DFT results

[r2SCAN] monoclinic intermetallic Zr3NbBi [C2/m, #12]: Bi 6p orbital occupancy per atom = 3.6, centroid of the occupied Bi 6p PDOS (E_F = 0) = -3.19 eV
[r2SCAN] orthorhombic thorium titanium nitride (Th2TiN4) [Cmce, #64]: Th 6d orbital occupancy per atom = 1.6, Th 6d-band center vs. VBM (occupied states) = -3.16 eV, Th 5f orbital occupancy per atom = 0.6, Th 5f-band center vs. VBM (occupied states) = -2.06 eV, Ti 3d orbital occupancy per atom = 2.1, Ti 3d-band center vs. VBM (occupied states) = -3.41 eV
[r2SCAN+rVV10] tetragonal Ca8As5P [I-4, #82]: As 4s orbital occupancy per atom = 1.8, centroid of the occupied As 4s PDOS (E_F = 0) = -9.39 eV, As 4p orbital occupancy per atom = 4.8, centroid of the occupied As 4p PDOS (E_F = 0) = -1.22 eV, P 3p orbital occupancy per atom = 4.8, centroid of the occupied P 3p PDOS (E_F = 0) = -1.19 eV
[r2SCAN+rVV10] monoclinic Mg(ClO4)2·2H2O [C2/m, #12]: H 1s orbital occupancy per atom = 0.3, H 1s-band center vs. VBM (occupied states) = -6.56 eV, Cl 3p orbital occupancy per atom = 1.4, Cl 3p-band center vs. VBM (occupied states) = -7.27 eV, O 2p orbital occupancy per atom = 4.8, O 2p-band center vs. VBM (occupied states) = -2.88 eV
[r2SCAN+rVV10] triclinic C17H12O4 [P-1, #2]: C 2p orbital occupancy per atom = 2.7, C 2p-band center vs. VBM (occupied states) = -4.77 eV, H 1s orbital occupancy per atom = 0.7, H 1s-band center vs. VBM (occupied states) = -5.46 eV, O 2p orbital occupancy per atom = 4.5, O 2p-band center vs. VBM (occupied states) = -3.90 eV
[r2SCAN] tetragonal strontium platinum copper germanide (SrPtCuGe2) [I-4m2, #119]: Ge 4p orbital occupancy per atom = 3.2, centroid of the occupied Ge 4p PDOS (E_F = 0) = -3.26 eV
[r2SCAN] monoclinic Rb2Zn3P4O14 [P2_1, #4]: Rb 4p orbital occupancy per atom = 6.0, Rb 4p-band center vs. VBM (occupied states) = -8.35 eV, Zn 3d orbital occupancy per atom = 9.9, Zn 3d-band center vs. VBM (occupied states) = -3.71 eV, P 3p orbital occupancy per atom = 1.1, P 3p-band center vs. VBM (occupied states) = -5.11 eV
[r2SCAN+rVV10] monoclinic cobalt chromium telluride (CoCrTe2) [P2_1/c, #14]: Te 5p orbital occupancy per atom = 4.4, centroid of the occupied Te 5p PDOS (E_F = 0) = -3.20 eV
[r2SCAN] monoclinic intermetallic MnNi6Zn3 [P2_1/m, #11]: Mn 3d orbital occupancy per atom = 5.7, centroid of the occupied Mn 3d PDOS (E_F = 0) = -2.71 eV, Ni 3d orbital occupancy per atom = 9.0, centroid of the occupied Ni 3d PDOS (E_F = 0) = -1.88 eV, Zn 3d orbital occupancy per atom = 10, centroid of the occupied Zn 3d PDOS (E_F = 0) = -7.43 eV
[r2SCAN+rVV10] triclinic C10H8CuN2O6V2 [P-1, #2]: V 3d orbital occupancy per atom = 3.0, V 3d-band center vs. VBM (occupied states) = -3.91 eV, C 2p orbital occupancy per atom = 2.8, C 2p-band center vs. VBM (occupied states) = -5.30 eV, O 2p orbital occupancy per atom = 4.8, O 2p-band center vs. VBM (occupied states) = -3.00 eV
[r2SCAN] ZrNbNiSi2 [C2/m]: Zr 4d orbital occupancy per atom = 3.2, centroid of the occupied Zr 4d PDOS (E_F = 0) = -2.17 eV, Nb 4d orbital occupancy per atom = 4.4, centroid of the occupied Nb 4d PDOS (E_F = 0) = -2.56 eV, Ni 3d orbital occupancy per atom = 8.9, centroid of the occupied Ni 3d PDOS (E_F = 0) = -2.55 eV
[r2SCAN] trigonal intermetallic Ag4Ga2Al3 [P3m1, #156]: Al 3p orbital occupancy per atom = 2.2, centroid of the occupied Al 3p PDOS (E_F = 0) = -4.32 eV
[r2SCAN] tetragonal intermetallic ScMn4Al8 [I4/mmm, #139]: Sc 3d orbital occupancy per atom = 1.9, centroid of the occupied Sc 3d PDOS (E_F = 0) = -1.92 eV, Mn 3d orbital occupancy per atom = 5.9, centroid of the occupied Mn 3d PDOS (E_F = 0) = -2.35 eV, Al 3p orbital occupancy per atom = 2.3, centroid of the occupied Al 3p PDOS (E_F = 0) = -3.70 eV
[r2SCAN+U+rVV10] monoclinic thallium titanium tin chloride (TlTiSnCl6) [C2/c, #15]: Tl 6s orbital occupancy per atom = 2.0, Tl 6s-band center vs. VBM (occupied states) = -4.13 eV, Tl 6p orbital occupancy per atom = 0.7, Ti 3d orbital occupancy per atom = 2.4, Ti 3d-band center vs. VBM (occupied states) = -2.61 eV, Sn 5s orbital occupancy per atom = 1.9
[r2SCAN] rhombohedral intermetallic La12ZrCo7 [R-3, #148]: Co 3d orbital occupancy per atom = 7.9, centroid of the occupied Co 3d PDOS (E_F = 0) = -1.66 eV
[r2SCAN] orthorhombic PtCaP2O7 [Imma, #74]: Pt 5d orbital occupancy per atom = 8.4, Pt 5d-band center vs. VBM (occupied states) = -3.55 eV, P 3p orbital occupancy per atom = 1.0, P 3p-band center vs. VBM (occupied states) = -8.40 eV, O 2p orbital occupancy per atom = 4.9, O 2p-band center vs. VBM (occupied states) = -6.25 eV
[r2SCAN] orthorhombic intermetallic Ir2Zn5Ga [Immm, #71]: Ir 5d orbital occupancy per atom = 8.5, centroid of the occupied Ir 5d PDOS (E_F = 0) = -2.99 eV, Zn 3d orbital occupancy per atom = 10, centroid of the occupied Zn 3d PDOS (E_F = 0) = -7.61 eV, Ga 4s orbital occupancy per atom = 1.4, centroid of the occupied Ga 4s PDOS (E_F = 0) = -7.06 eV
[r2SCAN] LaMgPd2Ge2 [P-3m1]: La 5d orbital occupancy per atom = 2.1, centroid of the occupied La 5d PDOS (E_F = 0) = -2.22 eV, La 4f orbital occupancy per atom = 0.2, centroid of the occupied La 4f PDOS (E_F = 0) = -1.62 eV, Pd 4d orbital occupancy per atom = 9.3, centroid of the occupied Pd 4d PDOS (E_F = 0) = -3.51 eV
[r2SCAN+rVV10] SnCO3 [Pnma]: O 2p orbital occupancy per atom = 4.7, O 2p-band center vs. VBM (occupied states) = -4.01 eV
[r2SCAN+rVV10] cubic Ba4GeAs4 [P-43n, #218]: Ba 5p orbital occupancy per atom = 6.0, Ba 5p-band center vs. VBM (occupied states) = -13.07 eV, Ge 4s orbital occupancy per atom = 1.3, Ge 4s-band center vs. VBM (occupied states) = -8.98 eV, Ge 4p orbital occupancy per atom = 2.6, As 4s orbital occupancy per atom = 1.7
[r2SCAN+rVV10] orthorhombic Cs5Sb2I2 [Cmce, #64]: Cs 5p orbital occupancy per atom = 6.0, centroid of the occupied Cs 5p PDOS (E_F = 0) = -9.84 eV, Sb 5s orbital occupancy per atom = 1.8, centroid of the occupied Sb 5s PDOS (E_F = 0) = -8.26 eV, Sb 5p orbital occupancy per atom = 4.1, centroid of the occupied Sb 5p PDOS (E_F = 0) = -1.34 eV
[r2SCAN] monoclinic intermetallic Sr2Ag7Al3 [P2/m, #10]: Ag 4d orbital occupancy per atom = 9.8, centroid of the occupied Ag 4d PDOS (E_F = 0) = -5.19 eV, Al 3p orbital occupancy per atom = 2.8, centroid of the occupied Al 3p PDOS (E_F = 0) = -2.76 eV
[r2SCAN] rhombohedral barium copper fluoride (BaCuF6) [R-3m, #166]: Ba 5p orbital occupancy per atom = 6.0, centroid of the occupied Ba 5p PDOS (E_F = 0) = -8.90 eV, Cu 3d orbital occupancy per atom = 8.6, centroid of the occupied Cu 3d PDOS (E_F = 0) = -4.37 eV, F 2p orbital occupancy per atom = 5.6, centroid of the occupied F 2p PDOS (E_F = 0) = -2.18 eV
[r2SCAN] tetragonal intermetallic Au2PtIn [P4/mmm, #123]: In 5p orbital occupancy per atom = 2.2, centroid of the occupied In 5p PDOS (E_F = 0) = -4.79 eV